compound & space group & system & theory & formation enthalpy [eV per atom] \\
\hline
GaAlO3 & R32 & - & HSE06 & -2.5 \\
tetragonal NbTiN$_2$ & No. 123 & - & r²SCAN & -1.5 \\
tetragonal Ba$_{24}$Ge$_7$O$_{40}$C & No. 119 & - & r²SCANh & -2.7 \\
orthorhombic Bi$_8$La$_8$Ca$_8$SrBa$_7$O$_{48}$ & No. 22 & - & r²SCANh & -2.6 \\
Na2ZnS2 & Ibam & - & r²SCAN+rVV10 & -1.2 \\
Na2Lu2B2TeO10 & P21/c & - & r²SCAN+rVV10 & -2.7 \\
monoclinic Be$_2$Si$_2$SbP$_3$ & No. 5 & - & r²SCAN & -0.3 \\
bcc Pd & - & non-spin-polarized & r²SCAN & 0.1 \\
monoclinic ZnHg$_7$Mg$_8$O$_{16}$ & No. 12 & - & B3LYP & -1.7 \\
rhombohedral GaNaO$_2$ & No. 166 & - & HSE06 & -1.9 \\
tetragonal Ca$_2$Sr$_2$P$_2$O & No. 139 & - & r²SCAN+rVV10 & -2.0 \\
orthorhombic Y$_2$Ra$_2$O$_5$ & No. 55 & - & r²SCAN & -3.3 \\
cubic PdV$_6$Ge & No. 200 & - & r²SCAN & -0.2 \\
hexagonal Rh$_3$Ru$_4$ & No. 176 & - & r²SCAN & 0.0 \\
orthorhombic CrNdO$_3$ & No. 62 & - & r²SCAN & -3.2 \\
tetragonal RuErAsO & No. 129 & - & r²SCAN & -2.1 \\